A Zn atom occupying a Zr lattice site in t-zirconium dioxide was studied in r2SCAN (remark: this charge state isn't settled), where its nearest-neighbour Zn–O distance, charge state +3 equals 1.91 Å, its off-center displacement of Zn (charge state +3) equals 0.69 Å, its nearest-neighbour Zn–O distance, charge state +1 equals 1.95 Å and its off-center displacement of Zn (charge state +1) equals 0.28 Å.

An O atom (bonded to 4 In at 2.12 to 2.21 Å) in amorphous phase of In-Ga-Zn-O with 10:1:1 cation stoichiometry (quenched structure 6, no defects) was studied in LAK on r2SCAN geometries (remark: such values missed their lab check; a learned potential made the glass), where its ¹⁷O NMR quadrupolar coupling parameter C_Q equals 2.04 MHz.

Within r2SCAN+rVV10//rev-vdW-DF2, Mo(PhEt)2 adsorbed on Mo(321) precovered with 7.8 H per nm² (1.67 nm² cell, PhEt: ethylbenzene) (remark: the same calculation in rev-vdW-DF2 missed its lab check on clean surfaces; an adsorbate's ring lies on the surface, and has nearly left its metal) is found to have a binding energy to the surface (negative if bound) of -5.50 eV and a change in adsorption energy relative to the clean surface (positive = weaker binding) of 0.88 eV.

Within HSE06 ΔSCF on r2SCAN geometries, an O atom (neighbours In at 2.22 Å (which has 5 O), In at 2.22 Å (5 O), In at 2.23 Å (5 O), In at 2.25 Å (6 O); 2.55 Å from the defect) at an O vacancy holding one H (charge +1; as H on metal; the missing O was bonded to 4 In; nearest metals In at 2.0 Å, In at 2.2 Å, In at 2.4 Å, In at 2.6 Å and In at 3.3 Å) in amorphous InGaO_x (In/Ga = 3/1) (remark: not checked against measurements; a learned potential made the glass; without the cell's charged background, about 0.2 eV higher per unit of positive charge) is found to have a ΔEB(O 1s) with respect to the pristine-film O average of 0.42 eV.

Within ωB97X-D3(BJ), an intermediate in the gas-phase ligand-exchange reaction CoCl2 + SiH2Cl2 → CoHCl + SiHCl3 (quartet, with both the old and the new bonds, off the path) is found to have a separation of the silicon and chlorine atoms between which the reaction forms a bond of 2.20 Å and a MBO of the Si–Cl bond that forms in the reaction of 0.81.

Within r2SCAN, Sr-doped polar orthorhombic Hf0.5Zr0.5O2 (Pca2₁) with Sr on 6.25% of cation sites and charge-compensating vacancies on 3.12% of O sites (in-plane lattice fixed to the polar phase's (001) plane at 0% biaxial strain, most stable orientation of this phase, one Hf15Zr15Sr2O62 special quasirandom structure) (remark: not checked against measurements) is found to have an energy relative to the polar o-phase (Pca2_1) film of 0.0 meV per formula unit.

The metal atom (of those within 4 Å) whose 1s level changes most at an O vacancy (charge +2) in amorphous GaZnO_x (Ga/Zn = 1/2) was studied in LAK on r2SCAN geometries (remark: such values missed their lab check; a learned potential made the glass; most sites include a lasting rearrangement of the glass), where its mean absolute ⁶⁷Zn quadrupolar coupling constant C_Q over 25 sites where that atom is Zn equals 40.7 MHz, its 25-site minimum of the magnitude of C_Q = eQV_zz/h for Zn-67 where the atom in question is Zn equals 8.3 MHz, its greatest magnitude of C_Q = e²qQ/h for ⁶⁷Zn among 25 sites where the species is Zn equals 59.1 MHz, its SD (1σ) of abs(C_Q) for ⁶⁷Zn over 25 Zn sites equals 15.2 MHz, its site-averaged ⁶⁷Zn quadrupolar coupling magnitude abs(C_Q) over 14 sites bonded to 3 O equals 51.4 MHz and its site-averaged ⁶⁷Zn quadrupolar coupling magnitude abs(C_Q) over 11 sites bonded to 4 O equals 27.0 MHz.

Within rev-vdW-DF2, the surface reaction RuF5* → RuF4* + F* on the (110) face of CsCl-type RuSi with mixed Ru–Si termination and 7.2 preadsorbed CH3 per nm² (surface cell area 0.97 nm²) (remark: this method missed its lab check on clean surfaces' barriers; the surface itself rearranges; the layer rearranges into a higher form than its reference, and a lower one may exist; the saddle has no imaginary mode on a rigid slab; the saddle is mainly another motion than the bond's breaking) is found to have an intrinsic activation energy of the surface step, from the adsorbed reactant of 0.62 eV.

the reaction AlH(CH3)2* → Al(CH3)2* + H* on Al/Ni-terminated NiAl(110) precovered with 1.2 iPr-dad per nm² (1.64 nm² cell, iPr-dad: 1,4-diisopropyl-1,4-diazabutadiene) was studied in r2SCAN+rVV10//rev-vdW-DF2 (remark: the same calculation in rev-vdW-DF2 missed its lab check on clean surfaces' barriers; the clean surface's cell may differ in width), where its ΔEa,app (covered − clean), with gas-phase reference states equals -0.09 eV.

Within r2SCAN ΔSCF on r2SCAN+rVV10 geometries, a Zn atom (bonded to 2 C, and to Ru of the surface) of intact adsorbed ZnEt2 on Ru(0001)-(2×2) with 0.25 ML of O in hcp sites (adsorbate coverage of 0.57 per nm²) (remark: its lab check passed, but had no case like this; its calibration, in a metal, may not carry over; at best metastable, as a reacted form is lower) is found to have a Zn 2p3/2 BE (vs. EF, one-point calibration to experiment) of 1021.33 eV.

Within PBEsol, a triangular 15-atom Cu island on the (111) surface of Cu (Fm-3m) (unreconstructed, one layer high on the crystal's own sites, 6×6 cell, bounded by A steps (square microfacets)) is found to have an electron work function of 4.54 eV.

The reaction N-SiH(NMe2)2* + NH2 → N-SiH(NMe2)(NMeCH2)* + NH3 (hydrogen abstraction by a radical; following N-H* + SiH(NMe2)3 → N-SiH(NMe2)2* + HNMe2; the grafted Si is bonded to one NH of the surface) on β-Si3N4(0001) surface with 6.0 NH2/nm² and 6.0 NH/nm² (1.50 nm² supercell) was studied in RPBE//r2SCAN+rVV10 (remark: not checked against measurements), where its energy of reaction ΔEr (reactants and products both separated) equals -0.80 eV, its energy of reaction with all products still adsorbed, relative to the isolated reactants equals -0.81 eV and its volatile by-product desorption energy equals 0.01 eV.

A complex of a Nb atom occupying a Hf lattice site and a Si atom occupying a Hf lattice site in monoclinic hafnia (P2_1/c) (μ_tot(q = 0) = 1 μB, μ_tot(q = -1) = 2 μB, q = -1 in a metastable atomic configuration) was studied in HISS (remark: the host also self-traps holes; such values missed their lab check), where its luminescence band width at 0 K for capture of a hole by the defect with charge -1 equals 0.58 eV.

CF2 on Si(111) whose top Si atoms each carry one F (undissociated, 0.87 molecules/nm²) was studied in RPBE-D3//r2SCAN+rVV10 (remark: not checked against measurements; an idealized termination; at best metastable, as a reacted form is lower in r2SCAN+rVV10), where its ΔE_ads (negative means binding) equals 0.02 eV.

gaseous NHF (name: fluorohydridonitrogen) was studied in G0W0@ωB97X-D3(BJ)//ωB97X-D3(BJ) (remark: not checked against measurements), where its binding energy of the occupied level numbered 7 from the HOMO, degenerate sets counted once equals 18.0 eV, its binding energy of the occupied level numbered 8 from the HOMO, degenerate sets counted once equals 19.4 eV, its binding energy of the occupied level numbered 9 from the HOMO, degenerate sets counted once equals 26.0 eV, its binding energy of the occupied level numbered 10 from the HOMO, degenerate sets counted once equals 27.4 eV and its binding energy of the occupied level numbered 11 from the HOMO, degenerate sets counted once equals 39.7 eV.

C on an outer N site in free-standing monolayer MoSi2N4 was studied in rev-vdW-DF2 (remark: a shallow level, mostly set by the cell's size; depends on the cell's size; such values missed their lab check), where its (0/-) CTL above the VBM equals 0.39 eV, its (0/-) CTL below the CBM equals 1.37 eV and its vacuum-referenced (0/-1) charge transition level equals -5.19 eV.